Calculated properties

LAK on r²SCAN geometries run on InGaZnO4 (amorphous, low density, 5.53 g/cm³), Zn atom (neighbours O at 1.86, 1.92, 2.08 and 2.09 Å; nearest metal Zn at 2.89 Å; 2.42 Å from the defect) at interstitial H (charge +1; as a hydroxyl; nearest metals Zn at 2.4 Å, Zn at 2.4 Å, Zn at 2.4 Å, Ga at 2.4 Å and In at 2.7 Å) (remark: such values missed their lab check; a learned potential made the glass) finished: C_Q(⁶⁷Zn) = -34.9 MHz, asymmetry parameter of the nuclear quadrupole interaction = 0.22